First-principles data

4H-carborundum (space group P6₃mc, #186), complex formed by Ti on the Si site and the C self-interstitial, 4H, q = 0, Cs symmetry by PBEsol at r2SCAN's lattice → d(C–C) at the defect 1.351 angstrom
C (space group Fd-3m), As on C's site next to interstitial C, charge 0, Cs symmetry by HSE06 at r2SCAN's lattice (remark: the defect's name may not fit its relaxed structure; the defect has a further local mode, which wasn't calculated) → length of the defect's shortest C-C bond 1.329 angstrom
m-hafnium dioxide, complex formed by C on the O site and C on the O site, net charge -2, O site (CN = 4) + O site (CN = 3), symmetry C1 by PBEsol at r2SCAN's lattice → d(C–C) at the defect 1.539 angstrom